Computed values

With r2SCAN+rVV10, we obtain for SiMe3(OH) adsorbed on Si(100)-(2×1), with one H on each dimer atom (molecularly adsorbed at 0.85 per nm²) a minimum nonbonded H(ads)···H(surf) distance of 2.04 Å and a largest Si-O bond length change, adsorbed minus free molecule of 0.010 Å. With r2SCAN+rVV10, we obtain for hexane adsorbed on hydroxylated α-Al2O3(0001), with 15.3 bridging OH per nm² (molecularly adsorbed at 0.73 per nm²) a minimum nonbonded H(ads)···H(surf) distance of 1.91 Å. With r2SCAN+rVV10, we obtain for SiMe3(NHSiMe3) adsorbed on TiN(111), with a full layer of NH in the places of the next N (molecularly adsorbed at 0.68 per nm²) (remark: an idealized termination) a minimum nonbonded H(ads)···H(surf) distance of 2.07 Å and a largest N-H bond length change, adsorbed minus free molecule of 0.010 Å. Calculations on SiMe3F adsorbed on Si0.5Ge0.5(100)-(2×1), with one H on each dimer atom (molecularly adsorbed at 0.82 per nm²) with r2SCAN+rVV10 (remark: one random arrangement of the alloy) yield a minimum nonbonded H(ads)···H(surf) distance of 2.29 Å.